RPBE gives MnP-type CrP in Pnma (-4.5% biaxial strain in the (100) plane) an average DOS within approximately ±0.2 eV of the Fermi level of 0.807 states/eV per atom, an elastic strain energy of 59.15 meV per atom and a ⟨σ∥⟩ (tension positive) of -17.85 GPa.

WC predicts that Co2FeSi in #225 (remark: doubtful) has an average DOS within approximately ±0.2 eV of the Fermi level of 0.651 states/eV per atom and a spin polarization ratio near the Fermi energy of -46.26 %.

GGA-PBE gives ZrHfCo4Si4 in #12 an average DOS within approximately ±0.2 eV of the Fermi level of 0.510 states/eV per atom.

SCAN gives ordered Sn0.3Ge0.3Si0.4 in #44 an average DOS within approximately ±0.2 eV of the Fermi level of 0.062 states/eV per atom.